reaction Ru(Me-amd)2(CO)2* → Ru(Me-amd)2(CO)* + CO* on Ru(0001) precovered with 1.3 Me-amd per nm², 1.59 nm² cell, Me-amd: N,N'-dimethylacetamidinate; rev-vdW-DF2 (remark: the search may have missed a lower arrangement of the layer); length of the breaking Ru-C bond in the transition state 2.65 Å; imaginary frequency of the transition state (magnitude, rigid slab) 170 1/cm; net charge on the adsorbate at the saddle point (Bader partitioning) -1.27 e; ZPE difference between transition state and initial state -0.04 eV